First-principles data

r²SCAN+rVV10 predicts that the band of the rock of CH3 bonded to N (mixed with the rock of CH3 bonded to C; the higher in wavenumber of 2 such; 2 modes per cell) at the reacting site before the step (O)2Hf(NEtMe)2* + H2O → (O)2Hf(NEtMe)(OH)* + HNEtMe (earlier: Hf(NEtMe)4 binds at O-H and loses NEtMe as HNEtMe, then the grafted group loses NEtMe as HNEtMe to another O-H) on amorphous SiO2 with 4.1 OH per nm² (1.5 nm² cell) (remark: such values missed their lab check in r2SCAN+rVV10; one small patch, and a learned potential made the glass) has an intensity-weighted mean harmonic frequency of 1236 cm^-1.
PBEsol at r²SCAN's lattice gives the V_Ca-Hᵢ associate in fluorite calcium fluoride (charge -1, C2v symmetry, local vibrational mode: the 2nd highest of 4, an asymmetric F-H-F stretch) an ω_harm (72-site cell, 1 k-point) of 1471 cm^-1.
GGA-PBEsol predicts that the C_B-V_B associate in hexagonal boron nitride (at the measured lattice, charge -2, C1 symmetry, local vibrational mode: the only one, mainly a stretch of N-C) has a vibrational frequency in the harmonic approximation of 1618 cm^-1.
rev-vdW-DF2 gives the band of the bend of CH bonded to two C and Ru (the 5th highest in wavenumber of 6 such; 2 modes per cell) at the reacting site after the step O-H* + RuCp2 → O-Ru(C5H5)* + CpH on hydroxylated m-HfO₂(1̄11) with 2.3 terminal and 2.3 bridging OH groups per nm² (1.3 nm² surface cell) (remark: such values missed their lab check in r2SCAN+rVV10; the product may have lower forms) an intensity-weighted mean harmonic frequency of 891 cm^-1.
GGA-PBEsol gives the band of the Ga-O stretch of OH bonded to Ga (the higher in wavenumber of 2 such; one mode per cell) at the reacting site before the step O-H* + O-AlCl2* → (O)2AlCl* + HCl (earlier: AlCl3 monomer binds at O-H and loses Cl as HCl) on amorphous InGaZnO₄ surface with 6.9 OH groups per nm² (1.2 nm² surface cell) (remark: such values missed their lab check in r2SCAN+rVV10; one small patch, and a learned potential made the glass; other bonds also changed, which the equation doesn't show) a vibrational frequency in the harmonic approximation of 661 cm^-1.
rev-vdW-DF2 gives the band of the O-H stretch of weakly hydrogen-bonded OH bonded to three La (2 modes per cell) at the reacting site after the step O-H* + MoO2Cl2 → O-MoO2Cl* + HCl on hydroxyl-terminated hexagonal La₂O₃(0001) with a surface OH density of 10.0 nm⁻² (1.2 nm² surface cell) (remark: such values missed their lab check in r2SCAN+rVV10; one of several forms of this termination; the product may have lower forms) an intensity-weighted mean harmonic frequency of 3629 cm^-1.
r²SCAN gives the As_B-Hᵢ associate in cubic boron arsenide (charge +1, C3v symmetry, local vibrational mode: the 2nd highest of 2, a bend or wag of H across its bond to As, 2-fold degenerate) (remark: the cell may be too small) a vibrational frequency in the harmonic approximation of 1119 cm^-1, an ω_harm (64-site cell, 1 k-point) of 1113 cm^-1 and a harmonic LVM frequency ω after D-for-H substitution at the defect of 823 cm^-1.
RPBE at r²SCAN's lattice gives antisite C on the Si sublattice next to vanadium at the Si position in 4H-silicon carbide (P6₃mc) (4H polytype, charge 0, C1 symmetry, local vibrational mode: the 2nd highest of 6, in a phonon gap) (remark: its lab check passed, but had no case like this) an ω_harm (96-site cell, 1 k-point) of 697 cm^-1.